Simulation summary

Ac₄SeS₃Br₄ (I4̄2m) was studied in r²SCAN, where its ε_s equals 12.4. Cd₂Zr₃O₈ (C2/m) was studied in GGA-PBEsol, where its formation energy equals -2.66 eV per atom. Within GGA-PBEsol, CsInO2 (R3m) is found to have a conduction-band effective mass of 0.29 m₀. HgPb₂Sn₂Te₅ (Imm2) was studied in LDA, where its formation energy equals -0.25 eV per atom. WZnAl2 (I-4m2) (+2% biaxial strain in the (001) plane) was studied in PET-OMat-S (machine-learned potential) (remark: without LO-TO splitting), where its maximum zone-center phonon frequency (no LO-TO splitting) equals 315 cm⁻¹. Within r²SCAN, ordered Sn₀.₅Ge₀.₅S₂ (P2₁) is found to have a cell volume per atom of 27.4 Å³ per atom. Within SevenNet-0 (machine-learned potential), ordered Zn₀.₈Cd₀.₂S₀.₆Se₀.₄ (I4mm) is found to have a cell volume per atom of 20.0 Å³ per atom. Within r²SCAN+rVV10, CaSc₂ZrO₆ (R3̄) is found to have a theoretical band-gap energy of 4.95 eV. CaAg₂S₂ (P3̄m1) was studied in r²SCAN, where its formation energy equals -1.04 eV per atom. Within GGA-PBEsol, La5YAu4Ga2 (I4mm) is found to have a bulk modulus of 71 GPa. Within PBEsol+U, BaIrCuZn (R3m) is found to have a cell volume per atom of 22.1 Å³ per atom. ordered Hf₀.₅Zr₀.₅Pb₂ (P1̄) was studied in PET-OMAD-S (machine-learned potential), where its formation energy equals -0.01 eV per atom. PdSbAs (Pmn2₁) (+1.6% (001) biaxial strain) was studied in HSE (remark: without LO-TO splitting), where its maximum zone-center phonon frequency (no LO-TO splitting) equals 230 cm⁻¹. Mg2SiTe2Se2 (Fmm2) was studied in GGA-PBEsol, where its conduction-band effective mass equals 0.65 m₀. Within HISS, HfW₂C₂ (C2/m) is found to have a theoretical band-gap energy of 0.00 eV. Within MACE-MPA-0 (machine-learned potential), CdY3C (Pm-3m) is found to have a cell volume per atom of 23.8 Å³ per atom. Within PET-OMat-S (machine-learned potential), NiRhAl₂ (P4/mmm) is found to have a formation energy of -0.83 eV per atom. ordered Hf₀.₅Zr₀.₅N (P4/mmm) was studied in PET-OMat-S (machine-learned potential), where its bulk modulus equals 247 GPa. Within vdW-DF2, ordered NbW₀.₅Mo₀.₅ (Pmmm) is found to have a bulk modulus of 200 GPa. Within r²SCAN, FeNiPt₈ (P2/m) is found to have a cell volume per atom of 14.7 Å³ per atom. chalcopyrite CuGaS₂ was studied in HISS+SOC, where its lowest zone-center optical phonon frequency (negative if imaginary) equals 84.96 cm⁻¹. Y3RhAl3Ge2 (P-62m) was studied in LDA, where its average DOS within approximately ±0.2 eV of the Fermi level equals 0.288 states/eV per atom. Within LDA, Mo₄Sn₃PbO₁₆ (R3) is found to have an orientationally averaged effective hole mass (harmonic average) of 3.387 m₀. Within HSE, Hf2Zr3Cu (P4/mmm) is found to have a theoretical band-gap energy of 0.00 eV.